Task: estimate the DFT-r2SCAN result for the point defect Mn_Co (site 1 of 5) in trigonal RuCo [P3m1] (with 6.67% manganese).
Answer: DOS near E_F (about ±0.4 eV) 1.000 states/eV per atom, spin polarisation of the electronic states near the Fermi level -18.72 %, total magnetic moment per cell 26.83 Bohr magnetons and largest local magnetic moment (spin contribution) 3.432 Bohr magnetons